Simulation summary

HfMoCr4 (#216) / r²SCAN / mean atomic volume: 13.7 Å³ per atom
Zr3PdS (#63) / r²SCAN / mean atomic volume: 19.8 Å³ per atom
CaMg2WO6 (#146) / r²SCAN / mean atomic volume: 11.5 Å³ per atom
Sr2PoBr2 (#164) / r2SCAN+rVV10 / mean atomic volume: 35.8 Å³ per atom